First-principles data

formula  space group  method  result
InIrBr6  No. 5  r2SCAN+rVV10  computed least direct gap 2.23 eV; computed band gap with spin-orbit coupling 2.07 eV
CrNi5Cu2  No. 139  r2SCAN  volume 11 Å³/atom
Sc2CuSn6  No. 65  r2SCAN  unscreened plasma energy of free electrons 4.37 eV; least unscreened plasma energy over polarisations 3.14 eV; lowest plasmon 14.09 eV; plasmonic quality −ε1/ε2 at 633 nm 0.31; sunlight absorbed by an opaque piece 31 %; daylight through a 10 nm film 14 %
BaNi2InSn  No. 129  r2SCAN  permittivity at 633 nm (ε1) -5.8; permittivity at 633 nm (ε2) 13
LaInS3  No. 11  r2SCAN  bulk modulus 70 GPa
BaAg2HfS4  No. 23  r2SCAN+rVV10  nearest neighbours (Hf–S) 2.40 Å; nearest neighbours (Ag–S) 2.46 Å; nearest neighbours (Ba–S) 3.28 Å
TbPd2Ga  No. 62  r2SCAN  elastic constant (C11) 138 GPa; elastic constant (C12) 114 GPa; elastic constant (C13) 95.2 GPa; elastic constant (C22) 198 GPa; elastic constant (C23) 86.9 GPa; elastic constant (C33) 157 GPa
ordered Ge0.5Si0.5  No. 164  r2SCAN  volume 21 Å³/atom